Computed values

Crystal, Symmetry, System, Theory, Distance of the F defect from the nearest ideal Cu lattice position [Å]
CuAl, C2/m, "F at a vacancy of Cu near Cu on Al's site, replacing one 4i Al atom whose nearest neighbor is Cu at 2.43 Å, cell with β = 125°", r2SCAN meta-GGA, 1.50